MoTiSe4 (C2/m) (on the lattice of HfTiSe4) was studied in HSE, where its largest spin moment on one atom equals 1.832 μB. C10H18Br2N4Te2Sn (P-1) was studied in rVV10 (remark: doubtful), where its hole mass (harmonic mean over directions) equals 2.462 m_e.